Computed values

BSE on r2SCAN run on triclinic BiNOF₆ (P1̄) finished: linear dichroism of the O K edge = 15.21 Mb, depth of the O K edge's first peak under the conduction band by the Bethe-Salpeter equation = 7.0 eV